Task: estimate the optB88-vdW//rev-vdW-DF2 result for I* on EtCp-precovered Ru(0001) (1.9 EtCp/nm²) (supercell area of 1.59 nm²) (remark: the same calculation in rev-vdW-DF2 missed its lab check on clean surfaces; the clean surface's cell may differ in width).
Answer: change in adsorbate binding energy from the clean surface (positive = weakened, negative = strengthened) 0.09 eV

Task: estimate the r2SCAN+rVV10//rev-vdW-DF2 result for H2O adsorbed on the MeCp-precovered Ir(111) surface (1.9 MeCp/nm²) (supercell area of 1.61 nm²) (remark: the same calculation in rev-vdW-DF2 missed its lab check on clean surfaces; the clean surface's cell may differ in width; it binds differently on the clean surface).
Answer: change in adsorbate binding energy from the clean surface (positive = weakened, negative = strengthened) 0.19 eV

Q: What does RPBE//rev-vdW-DF2 give for N2O adsorbed on Rh(111) precovered with 1.9 (MeCp) per nm² (1.57 nm² cell) (remark: the same calculation in rev-vdW-DF2 missed its lab check on clean surfaces; the clean surface's cell may differ in width)?
A: The change in adsorbate binding energy from the clean surface (positive = weakened, negative = strengthened) is -0.07 eV.

Task: estimate the rev-vdW-DF2 result for H2O on Mo(321) with preadsorbed ethylbenzene (1.2 molecules/nm²) (1.67 nm² cell, PhEt: ethylbenzene) (remark: this method missed its lab check on clean surfaces; the clean surface's cell may differ in width).
Answer: change in adsorbate binding energy from the clean surface (positive = weakened, negative = strengthened) 0.02 eV